1. α-cristobalite SiO$_2$ (101) with silanol number α$_{OH}$ = 4.9 nm⁻² (single silanols), C atom (in C5H14OSbSiTe; bonded to 3 H and C) of the adsorbed product of the step O-Sb(OEt)2* + Te(SiMe3)2 → O-Sb(OEt)(Te(SiMe3))* + SiMe3(OEt) (earlier: Sb(OEt)3 binds at O-H and loses OEt as EtOH), surface coverage 0.61 nm⁻²: r²SCAN on r²SCAN+rVV10 geometries (remark: the product may have lower forms; less sure, as electrons probably drifted into a level that the hole pulls down) final-state Bader charge of C, including the core-hole charge -1.10 e, screening electrons gained by the adsorbate with the core hole (Bader count, which overstates charge transfer) 0.06
2. hydroxylated monoclinic HfO2(-111), with 2.3 terminal OH and 2.3 bridging OH per nm², C atom (in C9H17N2Zr; bonded to 3 H and N; one of 4 alike) of the adsorbed product of the step O-H* + ZrCp(NMe2)3 → O-Zr(C5H5)(NMe2)2* + HNMe2, coverage 0.76 per nm²: r²SCAN on r²SCAN+rVV10 geometries (remark: the product may have lower forms) initial-state Bader charge of C (no core hole) 0.32 e, final-state Bader charge of C, including the core-hole charge -0.79 e, screening electrons gained by the adsorbate with the core hole (Bader count, which overstates charge transfer) 0.15, initial-state C 1s CLS range over like atoms (max − min) 0.14 eV
3. hydroxylated α-Al$_2$O$_3$(0001) slab carrying 15.3 bridging OH groups per square nanometer of surface, C atom (in a molecule with no bond to the surface; bonded to 2 H, C and Ru; one of 2 alike) of intact adsorbed tricarbonyl(2,3-dimethylbutadiene)ruthenium, surface coverage 0.73 nm⁻²: r²SCAN on r²SCAN+rVV10 geometries initial-state Bader charge of C (no core hole) -0.17 e, final-state Bader charge of C, including the core-hole charge -1.18 e, screening electrons gained by the adsorbate with the core hole (Bader count, which overstates charge transfer) 0.06